Computed values

Within DFT-r2SCAN, an O vacancy with added H near the interface of orthorhombic Hf$_{0.5}$Zr$_{0.5}$O$_{2}$(100) on amorphous Al$_{2}$O$_{3}$ (0.7 Å into the amorphous Al2O3 from interface 1) (remark: one site in one model; a lower structure may be missing; not checked against measurements) is found to have a binding energy (positive if bound) relative to interstitial H 5.4 Å into the amorphous Al2O3 (Fermi level at mid-gap of orthorhombic Hf0.5Zr0.5O2) of -0.09 eV.